First-principles data

The recoil ejection of HfCl from the surface of rearranged form of bare monoclinic HfO2(001), then modified (O replaced by 2 Cl: 5.7 per nm²) (kick along the outward normal to the group HfCl as a whole, which has 2 Hf-O and 3 Hf-Cl bonds to the surface and whose Hf lies 2.26 Å below the highest atom, 1.06 nm² cell at 0 K) was studied in RPBE on r2SCAN geometries (remark: not checked against measurements), where its frozen-atom removal energy (to take neutral HfCl far away with every atom frozen) equals 15.64 eV.
The recoil ejection of GaCl from the surface of initially bare amorphous InGaZnO4, then modified (added HCl: 6.0 per nm²) (kick along the outward normal to the group GaCl as a whole with ligands that it shared with its neighbours, which has 4 Ga-O and 1 Cl-Zn bonds to the surface and whose Ga lies 3.52 Å below the highest atom, 1.16 nm² cell at 0 K) was studied in DFT-r2SCAN (remark: not checked against measurements; a learned potential made the glass), where its frozen-atom removal energy (to take neutral GaCl far away with every atom frozen) equals 9.99 eV.
Within DFT-r2SCAN, the recoil ejection of SiCl from the surface of Si(100)-(2×1), with one Cl on each dimer atom (kick 25° from the outward normal at a random open azimuth to the group SiCl as a whole, which has 3 Si-Si bonds to the surface and whose Si lies 1.94 Å below the highest atom, 1.18 nm² cell at 0 K) (remark: this method missed its lab check on differences between elements' cohesive energies) is found to have a frozen-atom removal energy (to take neutral SiCl far away with every atom frozen) of 6.23 eV.
The recoil ejection of S from the surface of initially clean Mo(100) surface with S at a coverage of 10.1 × 10¹⁴ cm⁻² (sulfur at the very top of the slab, attached through 4 S–Mo bonds, recoiling perpendicularly outward, 0 K, 0.79 nm² cell) was studied in PBEsol on r2SCAN geometries (remark: the same calculation in r2SCAN missed its lab check on differences between elements' cohesive energies), where its frozen-atom removal energy (to take neutral S far away with every atom frozen) equals 6.10 eV.
The recoil ejection of Cl from the surface of initially bare Ge(100), with buckled dimers (p(2×2)), then modified (added Cl: 6.3 per nm²) (kick along the outward normal to the Cl atom, which has 1 Cl-Ge bond to the surface and is outermost, 1.28 nm² cell at 0 K) was studied in PBEsol on r2SCAN geometries (remark: the same calculation in r2SCAN missed its lab check on differences between elements' cohesive energies), where its frozen-atom removal energy (to take neutral Cl far away with every atom frozen) equals 3.77 eV.
Within RPBE on r2SCAN geometries, the recoil ejection of O from the surface of initially bare cubic TaN(100), then modified (added O: 7.8 per nm²) (kick along the outward normal to the O atom, which has 2 O-Ta bonds to the surface and is outermost, 0.77 nm² cell at 0 K) (remark: not checked against measurements; may be of another electronic state than r2SCAN's) is found to have a frozen-atom removal energy (to take neutral O far away with every atom frozen) of 8.89 eV.
The recoil ejection of F from the surface of F/SiO₂(101) (α-cristobalite, F coverage 4.9 nm⁻²) (highest-lying F (1 F-Si bond to the surface) kicked 50° from the outward normal at a random open azimuth, 1.63 nm² in-plane cell, 0 K) was studied in HSE06 on r2SCAN geometries (remark: not checked against measurements), where its frozen-atom removal energy (to take neutral F far away with every atom frozen) equals 6.93 eV.